When Fe2Si in P-62m is calculated with r2SCAN, the volume is 12 Å³/atom. We ran r2SCAN on monoclinic Cs1 F6 H3 Tl2 in C2/m, no. 12 and found that its volume is 20 Å³/atom. We ran r2SCAN on tetragonal Co1 La5 Sn1 in P4/mmm, no. 123 and found that its volume is 30 Å³/atom. When monoclinic Bi1 O4 Sc1 in P2/c, no. 13 is calculated with PBEsol, the volume is 13 Å³/atom. When tetragonal Al2 Nb1 Ti1 in P4/mmm, no. 123 is calculated with PET-OMAD-S (machine-learned potential), the volume is 16 Å³/atom. When orthorhombic Au1 Ca1 Ir1 in Imma, no. 74 is calculated with vdW-DF3-opt2, the volume is 19 Å³/atom. When tetragonal Fe1 Ni5 W2 in I4/mmm, no. 139 is calculated with r2SCAN, the volume is 12 Å³/atom. When Sc8MgZn3Ga4 in Pm-3m is calculated with r2SCAN, the volume is 19 Å³/atom. When orthorhombic ordered PbS₀.₇₅Se₀.₂₅ in Pmmn, no. 59 is calculated with HSE06, the volume is 27 Å³/atom. When monoclinic Al4 Ga1 In1 Sb6 in Cm, no. 8 is calculated with PBEsol, the volume is 30 Å³/atom. We ran r2SCAN on monoclinic Hf3 In1 Ru4 in C2/m, no. 12 and found that its volume is 17 Å³/atom. We ran r2SCAN+rVV10 on orthorhombic B4 N3 P1 in Imm2, no. 44 and found that its volume is 11 Å³/atom.